We ran r²SCAN on the (101̄1) facet of YAg₂Zn₃ (P6/mmm, no. 191) (outermost layer Ag, subsurface Zn) and found that its WF is 4.10 eV. We ran r²SCAN on the (131) facet of Mn₂B₃ (Cmcm, no. 63) (outermost layer B, subsurface B and MnB) and found that its WF is 4.82 eV. When the (10-10) surface of LiDySn (P63mc) (ending in Li2Sn2 over Dy) is calculated with r²SCAN, the WF is 3.84 eV. We ran r²SCAN on the (110) facet of niobium monoxide (NbO) (Pm3̄m, no. 221) (outermost layer NbO, subsurface Nb₂O₂) and found that its WF is 3.05 eV. When the (101̄0) facet of ScNi₅ (P6/mmm, no. 191) (outermost layer Ni, subsurface 2 Ni) is calculated with r²SCAN, the WF is 4.90 eV. When the (10-10) surface of Tl (P63/mmc) (ending in Tl over Tl) is calculated with r²SCAN, the WF is 3.68 eV. In the lab, Tl (P63/mmc) shows a work function of 3.68 eV (photoelectric). When the (101̄0) facet of ZrPt₃Al₂ (P6₃/mmc, no. 194) (outermost layer a half-occupied layer of ZrPt, subsurface PtAl) is calculated with r²SCAN, the WF is 3.97 eV. We ran r²SCAN on the (101̄) facet of Mo₃S₄ (P1̄, no. 2) (outermost layer 2 S, subsurface Mo) and found that its WF is 4.86 eV.